DFT results

- gas-phase reaction HfCl3(OSiMe3) → HfCl3 + OSiMe3: r2SCAN-D4//PBE0-D3(BJ) (remark: not checked against measurements) ΔH_diss(298 K) of the bond 569.5 kJ/mol
- CH3CH(CH3)O* dissociation to CH3C(CH3)O* + H* at the (0001) surface of ruthenium: harmonic transition-state theory on r2SCAN+rVV10//rev-vdW-DF2 (remark: the same calculation in rev-vdW-DF2 missed its lab check on barriers) log10(kf/s⁻¹) at 200 °C 6.2, log10(kf/s⁻¹) at 300 °C 7.4, log10(kf/s⁻¹) at 400 °C 8.3, log10 of the site-normalized backward rate constant in s⁻¹ at unit coverages, 300 °C 7.0
- HF on clean W(110), undissociated, 0.88 molecules/nm²: RPBE (remark: the same calculation in r2SCAN+rVV10 missed its lab check; at best metastable, as a reacted form is lower in r2SCAN+rVV10) Ead (negative values indicate attraction to the surface) -0.10 eV
- fragmentation SiH3SiH(a) → SiH3(a) + SiH(a) on (210)-oriented TiSi with silicon termination (axis convention b < c < a): RPBE//rev-vdW-DF2 (remark: not checked against measurements) ΔE_rxn (species adsorbed separately) 0.23 eV
- molybdenite (MoS2) (P6_3/mmc, no. 194), substitutional N on the S site adjacent to a H interstitial, 2H polytype, at the measured lattice, charge 0, C3v symmetry, local vibrational mode: the 2nd highest of 5, a bend or wag of H across its bond to N, 2-fold degenerate: DFT-HSE06 harmonic wavenumber ν̃ 910 cm⁻¹
- m-ZrO2, substitutional Si on the Zr site, μ_tot(q = +1) = 1 μB, μ_tot(q = 0) = 0 μB, q = +1 in a metastable atomic configuration: r2SCAN + one-dimensional multiphonon theory with HSE06 coupling (remark: the host also self-traps holes; from an extrapolated curve; near or past the s-wave limit, so it only shows fast capture; such values missed their lab check badly, and real capture can be far faster) direct NMP hole capture cross section, 300 K, charge state 0 1.6e-18 cm²
- C2H2 adsorbed on an aluminum-terminated γ-TiAl(110) slab: detailed balance with unit sticking on RPBE//rev-vdW-DF2 (remark: the same calculation in rev-vdW-DF2 missed its lab check on binding energies) base-10 logarithm of the desorption rate constant in s⁻¹ at 200 °C -2.7, base-10 logarithm of the desorption rate constant in s⁻¹ at 300 °C 0.7, base-10 logarithm of the desorption rate constant in s⁻¹ at 400 °C 3.1
- amorphous InGaZnO_x (In/Ga/Zn molar ratio 3/2/1), Zn atom (neighbours O at 1.93, 1.98, 2.00 and 2.01 Å; nearest metal In at 2.97 Å; 3.75 Å from the defect) at interstitial H (charge 0; as H on metal; nearest metals Zn at 1.7 Å, Ga at 2.5 Å, In at 2.8 Å, Ga at 2.9 Å and In at 2.9 Å): HSE06 on r2SCAN geometries (remark: a learned potential made the glass; the isotropic part lacks core polarization; this form is never the stable one in HSE06) a_iso(⁶⁷Zn) -5.0 MHz, smallest-magnitude principal value of the ⁶⁷Zn hyperfine tensor -3.6 MHz, zinc-67 principal hyperfine parameter A of intermediate magnitude -5.2 MHz, largest-magnitude principal value of the ⁶⁷Zn hyperfine tensor -6.3 MHz
- parallel bilayer of GaSe-type AlS on H-MoTe2 in AbA CaaC stacking, registry given bottom first, anions in caps, strained to a shared lattice constant a: rev-vdW-DF2 (remark: not checked against measurements) VBM energy with the top-side vacuum level set to zero -5.064 eV, EC − E_vac,top -4.301 eV
- amorphous InGaZnO_x (In/Ga/Zn molar ratio 1/1/4), Zn atom (bonded to 4 O and 1 H; to 5 O without the defect; 2.21 Å from the defect) at an O vacancy holding two H (charge 0; as two H on metals; the missing O was bonded to 2 Ga and 1 Zn; nearest metals Zn at 1.9 Å, Ga at 1.9 Å, Ga at 2.1 Å, Ga at 3.0 Å and Ga at 3.1 Å): DFT-r2SCAN (remark: not checked against measurements; a learned potential made the glass; includes a lasting rearrangement of the glass; with the core hole its sign may differ) initial-state Zn 1s core-level shift (CLS) from the mean Zn binding energy in the defect-free film 0.28 eV, initial-state contribution to the Zn 1s binding energy shift, referenced to the same atom with no defect present 0.18 eV
- wurtzite Al0.75Sc0.25N containing 8.33 at.% yttrium relative to total cations, (0001) film, equibiaxial strain -1%, one SQS realization, cell contents Al32Sc12Y4N48: DFT (LDA) (remark: not checked against measurements) cell length a 3.233 angstrom, c-axis lattice constant 5.025 angstrom
- Si(001)-(2×1):H surface, apart from the reacting sites, reaction Si4H10(g) → Si2H5* + Si2H5* (dissociative adsorption) at the two atoms of one dimer (bare Si and bare Si), surface supercell of 2.36 nm²: transition-state theory on r2SCAN+rVV10 (remark: this method missed its lab check on barriers; a lower path may exist) log10 of the rate coefficient in s⁻¹ for crossing the barrier out of the adsorbed state at 800 °C 9.6, log10 of the rate coefficient in s⁻¹ for crossing the barrier out of the adsorbed state at 1000 °C 10.2